First-principles data

According to r2SCAN+rVV10, a loss peak (mostly the bend of OH bonded to Hf and Si) in the infrared difference spectrum (after less before, reacting groups only, field normal to the surface, 20 cm-1 line width) of the step O-HfCl3* + MeNH2 → O-HfCl2(NHMe)* + HCl (earlier: HfCl4 binds at O-H and loses Cl as HCl) on OH-terminated α-cristobalite SiO₂(101) with 4.9 single Si-OH groups per nm² (in-plane cell area of 1.6 nm²) (remark: not checked against measurements; the product may have lower forms) has an equivalent single-line IR intensity of the bleach (peak-height basis, per cell) of 130 km/mol.